Simulation summary

HSE06 with spin-orbit coupling gives Cd₂Se₃Zn (No. 44) a linear-in-k spin-splitting parameter of the conduction band edge from HSE06 of 0.01 eV Å, a Rashba-like share of the spin pattern at the bottom of the conduction band (HSE06 hybrid functional) of 0.00 %, a valley splitting Δv of the valence band edge at the HSE06 level of 0.000 meV and an Eg^dir − Eg (HSE06+SOC) of 0.00 eV. HSE06 with spin-orbit coupling gives Cd4BeTe5 (I-4) a linear-in-k spin-splitting parameter of the conduction band edge from HSE06 of 0.02 eV Å, a Rashba-like share of the spin pattern at the bottom of the conduction band (HSE06 hybrid functional) of 0.00 %, a valley splitting Δv of the valence band edge at the HSE06 level of 0.000 meV and an Eg^dir − Eg (HSE06+SOC) of 0.00 eV. HSE06 with spin-orbit coupling gives As₄In₂SnZn (No. 121) a linear-in-k spin-splitting parameter of the conduction band edge from HSE06 of 0.10 eV Å, a Rashba-like share of the spin pattern at the bottom of the conduction band (HSE06 hybrid functional) of 0.00 %, a proportion of conduction band edge spin polarization along one axis, HSE06 hybrid functional of 50 %, an overall single-axis fraction of the CBM spin texture (HSE06) of 50 %, a valley splitting Δv of the valence band edge at the HSE06 level of 0.000 meV and an Eg^dir − Eg (HSE06+SOC) of 0.00 eV.